Simulation summary

When the (001) surface of Re2Rh (Cmcm) (sites: 1) is calculated with RPA, on RPBE's structures, the RPA adsorption energy of OH is -0.88 eV.